Calculations on a surface Si atom (bonded to 3 Si, and to B of the adsorbate; 0.2 Å below the adsorbate-free surface's top heavy atom) beside reacted BMe3 (split into C2H6B (on Si) and CH3 (on Si)) on adsorbate-free Si(100) with buckled Si-Si dimers in a p(2×2) arrangement (adsorbate coverage of 0.85 per nm²) with PBEsol ΔSCF on r²SCAN+rVV10 geometries (remark: its lab check passed, but had no case like this; other products may be lower) yield a core-level Si 2p3/2 binding energy (from the vacuum level of the adsorbate-free surface, calibrated to one measured line) of 104.22 eV and a core-level Si 2p3/2 binding-energy shift (relative to the substrate's own line) of -0.12 eV. With HSE06 ΔSCF on r²SCAN+rVV10 geometries, we obtain for a Si atom (in C4H13N2Si; bonded to H and 2 N, and to O of the surface) of reacted SiH(NMe2)3 (split into C4H13N2Si (on O) and C2H6N (on Si)) on dehydrated a-SiO2 (strained, exposed Si sites, 1.4 free OH nm⁻²) (adsorbate coverage of 0.69 per nm²) (remark: its lab check passed, but had no case like this; one small patch, and a learned potential made the glass; the surface is metastable, as it has a lower form; other products may be lower) a core-level Si 2p3/2 binding energy (from the vacuum level of the adsorbate-free surface, calibrated to one measured line) of 107.18 eV and a core-level Si 2p3/2 binding-energy shift (relative to the substrate's own line) of -1.68 eV.